According to r2SCAN+rVV10 shifted to the HSE06 gap, Se4SiSr2 (Ama2) has a real part of the refractive index for E ∥ a at 589 nm of 2.40, a refractive index for 589 nm light polarised parallel to the b-axis of 2.37 and a c-axis refractive index at 589 nm of 2.42.
According to r2SCAN, Sc2RuSn (P4/mmm) has a stiffness matrix element C11 of 206 GPa, a stiffness matrix element C12 of 36.7 GPa, a stiffness matrix element C13 of 75.9 GPa, a stiffness matrix element C33 of 91.2 GPa, a stiffness matrix element C44 of 40.0 GPa and a stiffness matrix element C66 of 28.2 GPa.